Computed values

AuO$_{4}$Re (space group I$\bar{4}$) by r2SCAN (remark: doubtful: it relaxed to a cell whose proportions differ from the given one's by over 8%) -> electron effective mass m* 1.36 mₑ